AlCu₅Pt₄ (space group P-1) was studied in r2SCAN, where its colour CIELAB (L*) equals 82, its colour CIELAB (a*) equals -1, its colour CIELAB (b*) equals 3 and its colour CIELAB (C*) equals 3.
Hf₂SiZn (space group P2₁/m) was studied in r2SCAN, where its colour CIELAB (L*) equals 73, its colour CIELAB (a*) equals 0.00, its colour CIELAB (b*) equals 5 and its colour CIELAB (C*) equals 5.
Al₅V₄ (space group I4/mmm) was studied in r2SCAN, where its colour CIELAB (L*) equals 79, its colour CIELAB (a*) equals -2, its colour CIELAB (b*) equals 0.00 and its colour CIELAB (C*) equals 2.
Within r2SCAN, YCuAuGa2 (space group P4/nmm) is found to have a colour CIELAB (L*) of 80, a colour CIELAB (a*) of 6, a colour CIELAB (b*) of 8 and a colour CIELAB (C*) of 10.
YNiSb (space group P63/mmc) was studied in r2SCAN, where its colour CIELAB (L*) equals 71, its colour CIELAB (a*) equals 1, its colour CIELAB (b*) equals 11 and its colour CIELAB (C*) equals 11.
Tb2Ru3Si5 (space group Ibam) was studied in r2SCAN, where its colour CIELAB (L*) equals 72, its colour CIELAB (a*) equals 0.00, its colour CIELAB (b*) equals 1 and its colour CIELAB (C*) equals 1.
NiP₂PdSr₂ (space group P-6m2) was studied in r2SCAN, where its colour CIELAB (L*) equals 73, its colour CIELAB (a*) equals 2, its colour CIELAB (b*) equals 3 and its colour CIELAB (C*) equals 4.
Within r2SCAN, Ba₂CuNiZn₆ (space group Fm-3m) is found to have a colour CIELAB (L*) of 81, a colour CIELAB (a*) of -5, a colour CIELAB (b*) of 0.00 and a colour CIELAB (C*) of 5.
Within r2SCAN, C₃Si₃Ta₂Ti₄ (space group C2/c) is found to have a colour CIELAB (L*) of 74, a colour CIELAB (a*) of 1, a colour CIELAB (b*) of 1 and a colour CIELAB (C*) of 1.
Y4As3Te (space group P63/mmc) was studied in r2SCAN+rVV10, where its colour CIELAB (L*) equals 63, its colour CIELAB (a*) equals -2, its colour CIELAB (b*) equals -6 and its colour CIELAB (C*) equals 6.
CaAu3Ge (space group I4mm) was studied in r2SCAN, where its colour CIELAB (L*) equals 83, its colour CIELAB (a*) equals -4, its colour CIELAB (b*) equals 1 and its colour CIELAB (C*) equals 5.
Ba₂LaPd₄Sn₃ (space group P-4m2) was studied in r2SCAN, where its colour CIELAB (L*) equals 74, its colour CIELAB (a*) equals -2, its colour CIELAB (b*) equals 10 and its colour CIELAB (C*) equals 10.